Simulation summary

m-HfO2, fluorine-silicon pair (F_O–Si_Hf), q = 0, S = 1/2, 3-fold coordinated O site with a mean Hf–O distance of 2.08 Å, approximate C1 symmetry | DFT-HSE06 | net spin on all the F atoms 0.05 electrons | net spin on all the Hf atoms 0.04 electrons | net spin on all the O atoms 0.31 electrons | net spin on all the Si atoms 0.60 electrons